| formula | symmetry | case | theory | remark | result |
|---|---|---|---|---|---|
| C15 Laves phase CeIr<sub>2</sub> | - | (110) face, top layer a half-occupied layer of Ir, then CeIr | r²SCAN | - | workfunction 3.99 eV |
| InGaN<sub>2</sub> | I-42d | (101) face, top layer a half-occupied layer of N, then In, from the bulk band edges | HSE06 | - | ionization potential 6.04 eV |
| chalcopyrite CuBSe<sub>2</sub> | - | antisite boron on the selenium sublattice | r²SCAN with HSE06 band edges | further charges may be stable | ZPL for capture of a valence-band hole (initial charge state -2) 1.68 eV; reorganization energy for hole capture by the q = -2 defect 0.65 eV; average vibrational quantum for hole capture by a center of charge -2 15 meV; lower limit on the Huang–Rhys factor for hole capture by a center of charge -2 44.0; classical activation barrier to radiationless hole capture at a centre of charge -2 0.41 eV; luminescence band maximum for radiative capture of a hole by the defect with charge -2 1.03 eV |
| wurtzite GaN | P63mc | Ca on Ga's site next to a vacancy of Ga | HSE06 | Ca_Ga–v_Ga(-4) may not be converged; Ca_Ga–v_Ga can rearrange into a lower defect | total magnetic moment in charge state -4 0 μ_B |
| Cu3(AsO4)2 | P-1 | neutral As vacancy, As-rich | r²SCAN | - | E<sub>f</sub> (unrelaxed) 11.12 eV; Δμ<sub>tot</sub> 1 μ_B |
| 4H-SiC | P6<sub>3</sub>mc | silicon-site tantalum, 2a (0, 0, 0) | HSE06 | further charges may be stable | (1+/0) CTL above the VBM 2.51 eV; (1+/0) CTL below the CBM 0.63 eV |
| PuCoAl | Amm2 | (011) face, top layer Pu, then Co, Al and PuCoAl | r²SCAN | - | direction-averaged surface stress (tensile positive) 1.0 N/m |
| Ga<sub>2</sub>Te<sub>5</sub> | Cc | - | r²SCAN+rVV10 | - | heat of formation -0.28 eV/atom |
| Ti2VIn | P4/mmm | (100) surface, ending in half a plane of Ti over VIn | r²SCAN | - | workfunction 3.46 eV |
| SrV<sub>3</sub>O<sub>7</sub> | Pmmn | (001) face, top layer Sr, then 2 O, O and 2 V, from the bulk band edges | r²SCAN+U | - | ionization potential 3.20 eV |
| wurtzite AlN | P63mc | Ca on Al's site next to Ge on Al's site | HSE06 | shallow levels aren't counted | highest stable charge state q<sub>max</sub> 2 e; lowest stable net charge -2 e |
| barite-type BaSeO<sub>4</sub> | - | (001) face, top layer O, then O and Ba, from the bulk band edges | HSE06 | - | E<sub>vac</sub> − E<sub>CBM</sub> 2.34 eV |